SnTe2 [P-3m1], (01-12) surface by r²SCAN+rVV10 -> work function φ 5.1 eV
BaNi<sub>2</sub>P<sub>4</sub> [Immm], (011) facet, spin polarisation off by r2SCAN meta-GGA -> work function φ 2.8 eV
Ir<sub>3</sub>InGa<sub>2</sub> [P4/mmm], (103) facet by r2SCAN meta-GGA -> work function φ 4.9 eV
V<sub>2</sub>Ru<sub>3</sub>Be [P-3m1], (10-12) facet by r2SCAN meta-GGA -> work function φ 4.8 eV
B20 ReSi, (210) facet by DFT (PBEsol) -> work function φ 4.9 eV
Pd<sub>5</sub>Al<sub>2</sub>Si [Pbam], (100) facet by DFT-LDA -> work function φ 4.7 eV
Ti5NbIr6 [Immm], (121) surface by r2SCAN meta-GGA -> work function φ 4.0 eV
Y<sub>2</sub>Ir<sub>2</sub>Al [Immm], (001) facet by r2SCAN meta-GGA -> work function φ 2.6 eV
Fe8Co2Ga [C2/m], (101) surface by r2SCAN meta-GGA -> work function φ 3.9 eV
Fe₂TmB₂(001) surface [No. 139] by r2SCAN meta-GGA -> work function φ 2.4 eV
CeB<sub>4</sub> [P4/mbm], (201) facet by DFT (PBEsol) -> work function φ 3.4 eV
InSnTe2 [R-3m], (0001) surface by r²SCAN+rVV10 -> work function φ 4.0 eV
Fe<sub>2</sub>MnAl [I4/mmm], (112) facet by r2SCAN meta-GGA -> work function φ 4.7 eV
Zr<sub>4</sub>Ru<sub>2</sub>In<sub>5</sub> [P2/m], (100) facet by r2SCAN meta-GGA -> work function φ 4.5 eV
Y2AuGe [Amm2], (110) surface by r2SCAN meta-GGA -> work function φ 3.5 eV
NbBe<sub>4</sub> [I4/mmm], (105) facet by r2SCAN meta-GGA -> work function φ 4.0 eV
Cu<sub>2</sub>GaTe<sub>3</sub> [Cc], (010) facet by r2SCAN meta-GGA -> work function φ 5.3 eV
ZrMoMn [Cmcm], (001) surface by r2SCAN meta-GGA -> work function φ 3.2 eV
CaTiAs<sub>2</sub> [R-3m], (10-14) facet by r2SCAN meta-GGA -> work function φ 4.1 eV
Nd<sub>5</sub>GaBi<sub>3</sub> [P6<sub>3</sub>/mcm], (0001) facet by r²SCAN+rVV10 -> work function φ 2.9 eV
Hf<sub>5</sub>Zr<sub>2</sub>N<sub>2</sub> [C2/m], (31-1) facet by DFT (PBEsol) -> work function φ 4.2 eV
MgAlSi [Pnma], (013) facet by r2SCAN meta-GGA -> work function φ 3.8 eV
Zr<sub>7</sub>N<sub>8</sub> [P-1], (1-11) facet by DFT (PBEsol) -> work function φ 2.8 eV
Na<sub>6</sub>LiBa<sub>2</sub> [P-3m1], (0001) facet by r²SCAN+rVV10 -> work function φ 2.8 eV
Sc3Fe7B2 [R-3m], (10-11) surface by r2SCAN meta-GGA -> work function φ 3.4 eV
CeCu4Al [Cmmm], (131) surface by r2SCAN meta-GGA -> work function φ 3.6 eV
Zr5O2N5 [C2/m], (20-3) surface by r2SCAN meta-GGA -> work function φ 4.0 eV
Zr<sub>5</sub>TaC<sub>6</sub> [C2/m], (10-1) facet by r2SCAN meta-GGA -> work function φ 3.7 eV
Gd<sub>3</sub>Pt<sub>4</sub>Zn<sub>4</sub> [Immm], (121) facet by r2SCAN meta-GGA -> work function φ 3.9 eV
ZrAu<sub>3</sub> [Pmmn], (011) facet by r²SCAN+rVV10 -> work function φ 5.0 eV
ZrPd<sub>2</sub>Zn [Pmmn], (001) facet by r2SCAN meta-GGA -> work function φ 4.3 eV
Ni<sub>3</sub>B [Pnma], (120) facet, spin polarisation off by r²SCAN+rVV10 -> work function φ 4.9 eV